r2SCAN+rVV10 run on (110)-oriented NiTi2 surface (space group I4/mmm), slab thickness = 12.6 Å finished: density of states N(E) averaged over approximately E_F ± 0.2 eV = 0.908 states/eV per atom
PBEsol run on (110)-oriented Ag4LaBa3 surface (space group P4/mmm), slab thickness = 11.1 Å (remark: doubtful) finished: density of states N(E) averaged over approximately E_F ± 0.2 eV = 1.016 states/eV per atom
PBEsol run on (100)-oriented Zn2CuAg surface (space group I-4m2), slab thickness = 3.7 Å (remark: doubtful) finished: density of states N(E) averaged over approximately E_F ± 0.2 eV = 0.438 states/eV per atom
r2SCAN run on (110)-oriented GaSrN surface (space group P4/nmm), slab thickness = 10.7 Å finished: density of states N(E) averaged over approximately E_F ± 0.2 eV = 0.197 states/eV per atom
r2SCAN run on (010)-oriented Ni6Pt5Mn surface (space group Cmmm), slab thickness = 5.6 Å finished: density of states N(E) averaged over approximately E_F ± 0.2 eV = 0.961 states/eV per atom, spin polarization near E_F = -66.55 %, maximum local spin moment = 3.936 μB
r2SCAN+D3(BJ)-ATM run on (100)-oriented Pt4Sr2Si3 surface (space group I-4m2), slab thickness = 4.1 Å finished: density of states N(E) averaged over approximately E_F ± 0.2 eV = 0.468 states/eV per atom
PBEsol run on LiLaGe2 (space group Pnma), (001) surface, 16.2 Å film finished: density of states N(E) averaged over approximately E_F ± 0.2 eV = 0.294 states/eV per atom
PBEsol run on Hf2Ni4ZnGa, (10-10) film, about 10 Å thick, with Pt for the outermost Ni (remark: doubtful) finished: density of states N(E) averaged over approximately E_F ± 0.2 eV = 0.455 states/eV per atom
BEEF-vdW run on InNi2Zr2 (space group Cmmm) finished: density of states N(E) averaged over approximately E_F ± 0.2 eV = 0.731 states/eV per atom
r2SCAN+rVV10 run on (100)-oriented AlPd2Sr2 surface (space group Fdd2), slab thickness = 7.7 Å finished: density of states N(E) averaged over approximately E_F ± 0.2 eV = 0.683 states/eV per atom
LDA (VWN) run on titanium(IV) telluride (space group P63mc), atomically thin sheet, thickness of 2 layers finished: density of states N(E) averaged over approximately E_F ± 0.2 eV = 0.502 states/eV per atom
WC run on AlPtRhMn (space group F-43m) finished: density of states N(E) averaged over approximately E_F ± 0.2 eV = 0.513 states/eV per atom, average Fermi velocity = 4.376 10⁵ m/s, spin polarization near E_F = -17.35 %, maximum local spin moment = 3.560 μB
AM05 run on PtCuSb (space group F-43m) finished: density of states N(E) averaged over approximately E_F ± 0.2 eV = 0.461 states/eV per atom, average Fermi velocity = 8.798 10⁵ m/s
HSE06 run on SrAuZn2Sn (space group I4mm) finished: density of states N(E) averaged over approximately E_F ± 0.2 eV = 0.301 states/eV per atom
mBEEF run on (001)-oriented CuBa2O4 surface (space group I4/mmm), slab thickness = 12.8 Å finished: density of states N(E) averaged over approximately E_F ± 0.2 eV = 0.528 states/eV per atom
r2SCAN run on Zr4Hf2Sc (space group R-3m) finished: density of states N(E) averaged over approximately E_F ± 0.2 eV = 0.923 states/eV per atom